r2SCAN run on Sc3GaAlN5 in Imm2, (010) surface, 4.4 Å film finished: CBM depth below vacuum = 2.5 eV
r2SCAN run on orthorhombic RbKZnGe in Amm2, Sr on the K site, on 1 of 8 sublattice sites (remark: doubtful) finished: total spin moment m_s of the cell = 0.000 μ_B, largest on-site spin moment = 0.000 μ_B